AsAlNP (P2221) by PBEsol => formation energy from the elements -0.09 eV atom⁻¹
Mn3CaO6 (R3, rhombohedral) by LDA (remark: doubtful: it includes the strain energy of another functional's geometry) => formation energy from the elements -2.26 eV atom⁻¹
InCu2 (Fd-3m, cubic) by r²SCAN => formation energy from the elements -0.03 eV atom⁻¹ [experiment: InCu2 (η, P63/mmc): formation enthalpy = -0.0829 eV/atom]
ordered Ba2As0.5P0.5 (P4/mmm, tetragonal) by GAM => formation energy from the elements -0.46 eV atom⁻¹
alpha-AuTi by r²SCAN => formation energy from the elements -0.48 eV atom⁻¹
Sc2In2C (R-3m) by PBEsol => formation energy from the elements -0.48 eV atom⁻¹
Ni2TaMg (P4/mmm, tetragonal) by r²SCAN => formation energy from the elements -0.17 eV atom⁻¹
TiZr4WN6 (P4mm, tetragonal) by HSE06 (remark: doubtful: it includes the strain energy of another functional's geometry) => formation energy from the elements -1.45 eV atom⁻¹
ZrNI (P4/nmm, tetragonal) by HSE06+D3(BJ) => formation energy from the elements -1.70 eV atom⁻¹
Nb5V (C2/m) by HSE06 => formation energy from the elements 0.04 eV atom⁻¹
PtNiCo2Zr8 (P422, tetragonal) by MS-PBEl => formation energy from the elements -0.42 eV atom⁻¹
RhAgNa2Cl6 (R3, rhombohedral) by r²SCAN+D3(BJ) => formation energy from the elements -1.33 eV atom⁻¹
MgLuCu3Ag (R3m) by HSE06 => formation energy from the elements -0.20 eV atom⁻¹
AlYGe (P-6m2, hexagonal) by HSE06 (remark: doubtful: it includes the strain energy of another functional's geometry) => formation energy from the elements -0.70 eV atom⁻¹
Au4SrBaO4 (I-4m2, tetragonal) by r²SCAN+D3(BJ)-ATM => formation energy from the elements -1.26 eV atom⁻¹
In3AuTa4 (P4/mmm, tetragonal) by optB88-vdW => formation energy from the elements 0.18 eV atom⁻¹
AlYO2S (P4mm, tetragonal) by r²SCAN => formation energy from the elements -3.08 eV atom⁻¹
IrZrP (P-62m, hexagonal) by PET-MAD-S 1.6 (machine-learned potential) => formation energy from the elements -1.21 eV atom⁻¹
Cu6NbTi2 (P6/mmm, hexagonal) by PET-MAD-S 1.6 (machine-learned potential) => formation energy from the elements -0.06 eV atom⁻¹
SrBa2Cl6 (P-62m, hexagonal) by PET-OMAD-S+D3(BJ) (machine-learned potential) => formation energy from the elements -2.74 eV atom⁻¹
SSe2 (P41212, tetragonal) by PBEsol => formation energy from the elements 0.24 eV atom⁻¹
Zn2Au4YLa5 (I4mm, tetragonal) by r²SCAN+SOC => formation energy from the elements -0.70 eV atom⁻¹
Mo2Hf3TiC3 (P3m1, trigonal) by r²SCAN => formation energy from the elements -0.56 eV atom⁻¹
LaCo2Ag (P4/mmm) by WC (remark: doubtful: it includes the strain energy of another functional's geometry) => formation energy from the elements 0.35 eV atom⁻¹
AlSe (C2/m, monoclinic) by MS2 (remark: doubtful: it includes the strain energy of another functional's geometry) => formation energy from the elements -0.77 eV atom⁻¹
Zn5HgCdSe7 (R3m, rhombohedral) by N12 (remark: doubtful: it includes the strain energy of another functional's geometry) => formation energy from the elements -0.54 eV atom⁻¹
CdZrAg (P63/mmc) by TM => formation energy from the elements -0.12 eV atom⁻¹
Ti6Si2C (P-62m, hexagonal) by GAM => formation energy from the elements -0.69 eV atom⁻¹
MgNaAgSnS4 (I-4) by PET-OMat-S (machine-learned potential) => formation energy from the elements -0.77 eV atom⁻¹
ZnTi3N2 (P63/mmc, hexagonal) by HSE06 => formation energy from the elements -1.35 eV atom⁻¹
SnCs2Cl5I (I4mm, tetragonal) by PBEsol => formation energy from the elements -1.52 eV atom⁻¹
AlIn2As2P (Cm, monoclinic) by r²SCAN => formation energy from the elements -0.47 eV atom⁻¹